Simulation summary

PBE run on AlGa3N4 (P-43m) finished: energy of mixing from GaN and AlN in the F-43m structure = 1.999 meV/atom